At the rev-vdW-DF2 level, ordered Hf₀.₅Ti₀.₅N(010) (space group Pmmn, #59) (4.4 Å film) shows a DOS within ~0.2 eV of EF of 0.444 states/eV per atom.
At the AM05 level, a neutral missing Ba atom (V_Ba) in B1 BaTe (32-atom cell) shows a calculated width of the largest electronic gap close to EF of 1.527 eV and a calculated electronic gap between occupied and empty levels of 0.000 eV.
According to PBE+rVV10L, a neutral missing Al atom (V_Al) in ordered Ga₀.₂₅Al₀.₇₅N (space group P4̄3m, #215) (32-atom cell) has a M_tot per cell of 3 μB and a max. atomic spin moment ms of 0.424 μB.
According to PET-OMat-S (machine-learned potential), ZnSiCS(112̄0) (space group R3m, #160) (4.9 Å film) has a γ_surf of 1.0 J/m^2.
At the DFT-LDA level, cubic antiperovskite Na₃OCl shows an electron effective mass m* of 0.34 m₀.
At the PBE+D3 level, Sr₂Cl₂BrI(112̄0) (space group R3m, #160) (4.8 Å film) shows a conduction band minimum below the vacuum level of 2.3 eV.
At the PBEsol+D3(BJ) level, a Sb substitutional on As (Sb_As) in ordered InAs₀.₅P₀.₅ (space group P4̄m2, #115) (1 in 8) shows a calculated electronic gap between occupied and empty levels of 0.000 eV.
According to PET-OMAD-S (machine-learned potential), Tl₂Ga₂Se₂TeS (space group Fmm2, #42) (remark: doubtful: the cell and its end members may not have kept one structure) has a TlGaSeTe–TlGaSeS mixing energy (Fmmm endmembers as reference) of 11.25 meV/atom.